Computed values

[PBEsol] diamond cubic elemental silicon (Fd3̄m, No. 227), (1 1 0) facet, 5.8-Å-thick slab passivated with hydrogen: film thickness t between the outermost non-hydrogen atom centers = 3.811 Å, shortest distance between non-H atoms = 2.343 Å
[PBEsol] ordered Si₀.₅Ge₀.₅ (R3̄m, No. 166), (112̄0) facet, 5.9-Å-thick slab passivated with hydrogen: film thickness t between the outermost non-hydrogen atom centers = 3.962 Å, shortest distance between non-H atoms = 2.350 Å